Compound & Case & Functional & Remark & Principal ¹⁷O hyperfine value (smallest in size) [MHz] & Principal ¹⁷O hyperfine value (middle in size) [MHz] & Principal ¹⁷O hyperfine value (largest in size) [MHz] & Core-polarization part of the isotropic ¹⁷O hyperfine coupling [MHz] \\
\hline
m-ZrO$_2$ & chlorine dopant on an oxygen site next to a lanthanum dopant on a zirconium site, charge +1, spin 1/2, on the O site with 3 Zr at a mean 2.09 Å, about C1 symmetry, nucleus: O with 3 Zr at 2.22 to 2.32 Å and 1 Cl at 2.35 Å, with the most spin & HSE06 hybrid DFT & this charge is never the stable one & 66.5 & 67.2 & -287 & 102 \\